Task: estimate the DFT-LDA result for WMo11 (Immm).
Answer: density of states within about 0.4 eV of the Fermi level 0.665 states/eV per atom

Q: What does HSEsol give for Pb substituting for Al (site 2 of 5) in La2AuAl7 (P4mm) (1 in 28)?
A: The density of states within about 0.4 eV of the Fermi level is 0.331 states/eV per atom.

Q: What does GGA-PBEsol give for Ir2Co4Pt (C2) (remark: doubtful: it relaxed to a cell whose proportions differ from the given one's by over 8%)?
A: The density of states within about 0.4 eV of the Fermi level is 1.366 states/eV per atom, the spin polarisation near the Fermi level is -12.93 % and the largest spin moment on one atom is 1.577 μB.

Task: estimate the r2SCAN+SOC result for Ga on the Al site in SrNiAl2 (R-3m) (1 in 16).
Answer: density of states within about 0.4 eV of the Fermi level 0.638 states/eV per atom

Task: estimate the OFR2 result for Sc5Co (P-1).
Answer: density of states within about 0.4 eV of the Fermi level 1.231 states/eV per atom

Task: estimate the GGA-PBEsol result for Pd on the Zr site in ZrS (P4/nmm) (1 in 16).
Answer: density of states within about 0.4 eV of the Fermi level 0.539 states/eV per atom

Task: estimate the optB88-vdW result for a neutral Se vacancy defect in NbSn2S4Se2 (C2/m) (27-atom cell).
Answer: density of states within about 0.4 eV of the Fermi level 0.310 states/eV per atom

Q: What does WC give for Mn on the Cu site (site 1 of 4) in Pt4PdCu7 (P-3m1) (14.3% Mn)?
A: The density of states within about 0.4 eV of the Fermi level is 0.575 states/eV per atom, the spin polarisation near the Fermi level is 1.16 %, the net spin moment of the cell is 4.02 μB and the largest spin moment on one atom is 3.482 μB.

Q: What does r²SCAN give for PtIn2 (Fm-3m)?
A: The density of states within about 0.4 eV of the Fermi level is 0.364 states/eV per atom.

Q: What does HSE give for Ba2SrPd4Bi3 (C222)?
A: The density of states within about 0.4 eV of the Fermi level is 0.374 states/eV per atom.

Q: What does GGA-PBEsol give for a neutral Pt vacancy defect (site 3 of 3) in SrPt3 (R-3m) (36-atom cell)?
A: The density of states within about 0.4 eV of the Fermi level is 0.586 states/eV per atom.

Task: estimate the DFT-LDA result for a neutral native F interstitial in Cs2IrF6 (Fm-3m) (36-atom cell).
Answer: density of states within about 0.4 eV of the Fermi level 0.598 states/eV per atom, spin polarisation near the Fermi level -52.38 %, net spin moment of the cell 4.995 μB and largest spin moment on one atom 0.782 μB

Task: estimate the GGA-PBEsol result for a neutral Se vacancy (next to 4 Ni) in AuNi5Se8 (F-43m) (28-atom cell).
Answer: density of states within about 0.4 eV of the Fermi level 0.579 states/eV per atom

Task: estimate the HSEsol result for Mn on the Ti site in TiCuAl5 (R3m) (1 in 4).
Answer: density of states within about 0.4 eV of the Fermi level 0.393 states/eV per atom, net spin moment of the cell 0.010 μB and largest spin moment on one atom 4.048 μB

Q: What does r2SCAN+rVV10 give for a neutral Ge antisite on the Ni site in Hf2TiNi4Ge4 (Immm) (33-atom cell)?
A: The density of states within about 0.4 eV of the Fermi level is 0.462 states/eV per atom.

Task: estimate the GGA-PBEsol result for a neutral Ni antisite on the W site in WCoNi2 (I-4m2) (32-atom cell).
Answer: density of states within about 0.4 eV of the Fermi level 1.025 states/eV per atom

Task: estimate the DFT-LDA result for HfMoO4 (Cmmm).
Answer: density of states within about 0.4 eV of the Fermi level 0.447 states/eV per atom, spin polarisation near the Fermi level 69.66 % and largest spin moment on one atom 1.678 μB

Task: estimate the r²SCAN result for Ti on the Mo site in TaVMoRu (P4mm) (1 in 8).
Answer: density of states within about 0.4 eV of the Fermi level 0.591 states/eV per atom

Q: What does r2SCAN+SOC give for Pt on the Ru site in modified-fluorite RuO2 (1 in 8)?
A: The density of states within about 0.4 eV of the Fermi level is 0.474 states/eV per atom.

Task: estimate the GGA-PBEsol result for a neutral Sn vacancy in UPdSn (P63/mmc) (36-atom cell).
Answer: density of states within about 0.4 eV of the Fermi level 1.564 states/eV per atom, spin polarisation near the Fermi level 53.16 %, net spin moment of the cell 31.57 μB and largest spin moment on one atom 2.063 μB

Q: What does N12 give for a neutral Ni vacancy defect (site 3 of 4) in TaNi9Sb2 (P4/mmm) (48-atom cell)?
A: The density of states within about 0.4 eV of the Fermi level is 0.630 states/eV per atom.

Q: What does GGA-PBEsol give for B on the Ge site (site 2 of 4) in SnGe5 (C2221) (1 in 20) (remark: doubtful: it relaxed to a cell whose proportions differ from the given one's by over 8%)?
A: The density of states within about 0.4 eV of the Fermi level is 0.164 states/eV per atom.

Q: What does HSE give for Zr on the Sc site in Sc2Pt5Ge (Pbam) (1 in 8) (remark: doubtful: the cells may differ in a second way, such as a distortion that only some of them made, so their differences needn't come from the stated change)?
A: The density of states within about 0.4 eV of the Fermi level is 0.436 states/eV per atom.

Q: What does r²SCAN give for a neutral Ta vacancy (4-fold site) in Ta4SiC2 (Cmcm) (42-atom cell)?
A: The density of states within about 0.4 eV of the Fermi level is 0.335 states/eV per atom.

Task: estimate the HSE12s result for a neutral Ga vacancy in Sc2AgGa (P4/mmm) (32-atom cell).
Answer: density of states within about 0.4 eV of the Fermi level 0.540 states/eV per atom

Task: estimate the MS-B86bl result for Cr on the vanadium site in AlB2-type VB2 (1 in 8).
Answer: density of states within about 0.4 eV of the Fermi level 0.384 states/eV per atom

Task: estimate the N12 result for Sc6InGa5 (Immm).
Answer: density of states within about 0.4 eV of the Fermi level 0.635 states/eV per atom

Q: What does HSE give for a neutral Ti vacancy defect (site 1 of 3) in Ti7VC4 (R3m) (24-atom cell)?
A: The density of states within about 0.4 eV of the Fermi level is 0.396 states/eV per atom.

Task: estimate the HSE06+D3(BJ) result for Te on the Se site in Mo3VS6Se2 (Imm2) (1 in 4) (remark: doubtful).
Answer: density of states within about 0.4 eV of the Fermi level 0.182 states/eV per atom

Task: estimate the HSE result for S on the N site (site 3 of 4) in Hf5Zr2C3N4 (Cm) (1 in 12).
Answer: density of states within about 0.4 eV of the Fermi level 0.208 states/eV per atom

Task: estimate the GGA-PBEsol result for Sc2RhGa8 (P4/mmm) (remark: doubtful: it relaxed to a cell whose proportions differ from the given one's by over 8%).
Answer: density of states within about 0.4 eV of the Fermi level 0.330 states/eV per atom

Task: estimate the r2SCAN+SOC result for a neutral P vacancy defect (site 2 of 3) in La6P5S (C2/m) (36-atom cell).
Answer: density of states within about 0.4 eV of the Fermi level 0.326 states/eV per atom